Calculated properties

| compound | space group | system | functional | volume per atom [Å³/atom] |
|---|---|---|---|---|
| Au2Cu2In3Sn | Pmm2 | -2% biaxial strain in the (010) plane | DFT (r2SCAN) | 19.4 |
| CaTi2Ga2 | #129 | - | DFT (PBEsol) | 20.3 |
| NaLaSn2O6 | P4/mmm | - | DFT (PBE) | 13.6 |
| Te2As2S | #12 | -1.2% biaxial strain in the (100) plane | PBE+D3(BJ) | 24.2 |